DFT results

| Crystal | Case | Functional | Remark | Result |
|---|---|---|---|---|
| NiAl (110) surface, bare before adsorption, with 8.7 × 10¹⁴ Cl atoms/cm² adsorbed | 0.92 nm² cell | r2SCAN+rVV10 | from a provisional projection | mean Cl-Ni ICOHP (added Cl bonded to 2 Al and 1 Ni) -1.14 eV; mean Cl-Ni bond order ICOBI (added Cl bonded to 2 Al and 1 Ni) 0.18; mean Cl-Al ICOHP (added Cl bonded to 2 Al and 1 Ni) -2.95 eV; mean Cl-Al bond order ICOBI (added Cl bonded to 2 Al and 1 Ni) 0.37 |
| initially bare NiO(100) after substitution of 0.7 O per nm², each by 2 Cl | 1.38 nm² cell | r2SCAN+rVV10 | from a provisional projection | average ICOHP of the Cl-Ni bonds for added Cl coordinated to 4 Ni -1.35 eV; mean ICOBI per Cl–Ni bond, added Cl with 4 Ni neighbours 0.19 |